A Ni_Al center in aluminum arsenide was studied in DFT-HSE06, where its closest nickel–arsenic distance, charge state 0 equals 2.39 Å, its off-centre displacement of the Ni atom at charge 0 equals 0.07 Å, its closest nickel–arsenic distance, charge state -1 equals 2.40 Å, its off-centre displacement of the Ni atom at charge -1 equals 0.12 Å, its closest nickel–arsenic distance, charge state -2 equals 2.36 Å and its off-centre displacement of the Ni atom at charge -2 equals 0.04 Å.